First-principles data

r2SCAN+SOC gives neutral Sb_Hf in La3HfSb5 (P6_3/mcm, hexagonal) (36-atom cell) a near-Fermi-level density of states (DOS, window half-width ≈ 0.4 eV) of 0.311 states/eV per atom.
DFT-r2SCAN gives Fe_Ge (site 1 of 2) in YGe2NbO8 (I-4m2, tetragonal) (1 in 6) a highest spin moment of any atom of 3.270 μB.